Calculated properties

r²SCAN+U gives Sr₂MnNbO₆ (C2/m, no. 12) an average spin moment per Mn atom including induced moments of 4 μB. r²SCAN gives YPdTl (P-62m) a R(450 nm) of 48 %, a R(550 nm) of 53 %, a R(633 nm) of 50 % and a R(650 nm) of 49 %. r²SCAN gives Y₆ZnIn₅ (Cmmm, no. 65) an Y–Zn nearest-neighbor distance of 3.17 angstrom and an Y–In nearest-neighbor distance of 3.19 angstrom. r²SCAN gives Ni₂InSe₂S (Cc, no. 9) a C11 of 94.2 GPa, a C12 of 42.7 GPa, a C13 of 50.4 GPa, a C22 of 95.3 GPa, a C23 of 40.3 GPa and a C33 of 106 GPa. r²SCAN predicts that MgRuSn₄ (I4/mcm, no. 140) has a ρ × λ (worst axis) of 75.7 ×10⁻¹⁶ Ω m². r²SCAN gives Hf10Ga6N (P-31m) a 5d-projected electron count per Hf site in the occupied bands of 2.9, a normalized first moment of the occupied Hf 5d projected density of states about E_F of -1.98 eV, a 4s-projected electron count per Ga site in the occupied bands of 1.1, a normalized first moment of the occupied Ga 4s projected density of states about E_F of -6.69 eV, a 4p-projected electron count per Ga site in the occupied bands of 2.5 and a normalized first moment of the occupied Ga 4p projected density of states about E_F of -2.27 eV. r²SCAN+SOC gives RbBr₆Cl (P1, no. 1) a r2SCAN-calculated gap including spin-orbit effects of 2.06 eV. r²SCAN+rVV10 predicts that Fr₂ReCl₆ (Fm3̄m, no. 225) has an energy above the ground-state hull of 0.0 meV per atom, a mass density of 5.09 g/cm3 and a SOC-corrected formation energy of -1.678 eV atom⁻¹.